{"formula": "monoclinic Ba2CaCoNb2F14", "sg": "No. 15", "xc": "Boltzmann equation in r2SCAN+U", "r2SCAN+U average phonon linewidth-to-frequency ratio at 300 K [%]": 9.6}
{"formula": "β-aluminum titanate", "xc": "HSE06+D3", "formation enthalpy [eV per atom]": -3.2, "observed": "formation enthalpy = -629.9 kcal/mol, or -3.414 eV/atom (298 K)"}
{"formula": "cubic Ta4Ni2N", "sg": "No. 227", "xc": "r2SCAN", "mass density [g/cm³]": 14.79, "energy above the lowest-energy combination of other phases [meV/atom]": -72, "cohesive energy of the solid [eV per atom]": 7.24, "electronic DOS g(EF) [per eV per atom]": 0.62}
{"formula": "orthorhombic KLaTa2O7", "sg": "No. 38", "xc": "HSE06", "formation enthalpy [eV per atom]": -3.0}
{"formula": "rhombohedral In3S", "sg": "No. 166", "xc": "r2SCAN+rVV10", "mass density [g/cm³]": 6.35, "energy above the lowest-energy combination of other phases [meV/atom]": 67, "cohesive energy of the solid [eV per atom]": 3.04, "electronic DOS g(EF) [per eV per atom]": 0.33}
{"formula": "tetragonal AgAlGeTe4", "sg": "No. 82", "xc": "r2SCAN+rVV10", "formation enthalpy [eV per atom]": -0.3}
{"formula": "tetragonal Ga4SnSb2Se", "sg": "No. 121", "xc": "HSE06", "calculated band gap [eV]": 0.7}
{"formula": "TiSnO4", "sg": "Cmm2", "case": "(010) surface", "xc": "r2SCAN", "specific surface energy [J/m²]": 1.0}